First-principles data

* Pb4SnS5 [I4/m]: HSE06 unit cell dimension a 9.393 angstrom, c-axis length 5.937 angstrom, density 7.024 g/cc, mean NN distance 2.942 angstrom, closest atom–atom distance 2.923 angstrom
* MgZn5O6 [C2/m], (1 0 0) surface plane, 19.1 Å film: PBEsol specific surface energy 0.78 J m⁻²
* CaSn2Te3 [P-3m1], (10-10) surface plane, 15.4 Å film: HSE06 electron affinity (EA) 3.91 eV
* SrInBF6 [P1], 2D form, 1 layer: r²SCAN+rVV10 (remark: doubtful) electron affinity (EA) 3.37 eV
* Cs2GeCl4Br2 [I4/mmm], (101) surface, 11.9 Å film: r2SCAN specific surface energy 0.09 J m⁻²
* Ti6Al2O [Fm-3m], W substituting for Ti, 1 in 24: r2SCAN avg. dopant–NN distance 2.204 angstrom, change in cell volume per atom -0.320 %
* Zn7Se5Te2 [R3m], neutral vacancy on the Zn sublattice (site 7 of 7), 42-atom cell: HSE06 calculated largest Eg near the Fermi energy 1.475 eV, calculated energy gap between occupied and unoccupied states 0.000 eV, largest on-site spin moment 0.090 μ_B
* aluminium sulphide [C2/m], (1 0 0) surface plane, 22.3 Å film: LAK VBM depth below vacuum 6.58 eV
* In2GaAl2P3Sb2 [C2]: r2SCAN effective mass of electrons 0.13 mₑ
* Ca2LaCu [P4mm]: HSE06 N(E) within ~0.4 eV of EF 0.920 states/eV per atom
* Ti2TaGe [P4/mmm], (110) surface, 4.7 Å film: MGGAC N(E) within ~0.2 eV of EF 1.084 states/eV per atom
* CsKNaI3 [C2/m]: PBEsol E_form -1.55 eV atom⁻¹